Calculations on the Zr-Cu-Sn compound ZrCuSn [P63/mmc] with HSE06 (remark: doubtful: it includes the strain energy of another functional's geometry) yield an energy relative to the P63mc phase of 4.11 meV/atom.
With WC, we obtain for the barium oxide BaO [F-43m] (remark: doubtful: it includes the strain energy of another functional's geometry) an energy relative to the P63mc phase of -11.66 meV/atom.
Calculations on 3C-SiC with RPA@r2SCAN yield an energy relative to the P63mc phase of -2.31 meV/atom.
Calculations on the calcium gold arsenide CaAuAs [P-62m] with r²SCAN (remark: doubtful: it includes the strain energy of another functional's geometry) yield an energy relative to the P63mc phase of 64.38 meV/atom.
Calculations on SrCaNCl [P-6m2] with r²SCAN yield an energy relative to the P63mc phase of 0.31 meV/atom.